Compound  Symmetry  Case  Theory  Remark  Result
HfAgYS$_{4}$  Imma  -  GGA-PBEsol  -  isotropic aggregate V$_{S}$ 2.172 km s⁻¹; Debye temperature derived from elastic moduli 257.2 K
ordered Ga$_{0.5}$Al$_{0.5}$As$_{0.5}$Sb$_{0.5}$  Pmm2  -0.5% biaxial strain in the (001) plane  r²SCAN  -  cell length a 4.164 angstrom; lattice parameter b 4.169 angstrom; length of lattice vector c 5.942 angstrom; ρ 4.724 g/cc; avg. NN distance r$_{NN}$ 2.524 angstrom; shortest Ga nearest-neighbour distance 2.504 angstrom
Al$_{5}$Ta  P4/mmm  -  LDA  -  density of states within about 0.2 eV of the Fermi energy 0.569 states/eV per atom
Be$_{4}$CsP$_{3}$  P4/mmm  -1% uniaxial strain along [100]  GAM  -  softest optical mode frequency at q = 0 (negative if unstable) 90.45 cm-1
ordered Zr$_{0.5}$Ti$_{0.5}$CoCuIn  P-4m2  +1.6% biaxial strain in the (110) plane  MVS  -  density of states within about 0.2 eV of the Fermi energy 0.904 states/eV per atom
ordered Cs$_{3}$TeSe$_{0.5}$S$_{0.5}$  P3  -  r²SCAN  -  computed VBM–CBM gap 1.80 eV
Rb$_{2}$H$_{2}$Te  C2/c  -  DD-RSH-CAM  doubtful: the step to a band edge, which was taken from another method's bands, may not hold here  computed VBM–CBM gap 4.96 eV
Y$_{3}$LaC$_{8}$  Immm  -  MACE-MPA-0 (machine-learned potential)  -  E$_{f}$ -0.25 eV atom⁻¹
AgZn$_{2}$Nb  P4/mmm  on the lattice of NbAu2Ag  GGA-PBEsol  -  electrical resistivity at 300 K 19.3 μΩ cm
AuAgS  P2$_{1}$/m  +2% biaxial strain in the (100) plane  rVV10  -  volume per atom 23.5 A^3/atom
AlCuSTe  Cc  +1% biaxial strain in the (001) plane  evGW@r2SCAN  -  computed VBM–CBM gap 2.25 eV
PbSiTeO$_{6}$  P312  -  r²SCAN  -  low-frequency dielectric constant 16.8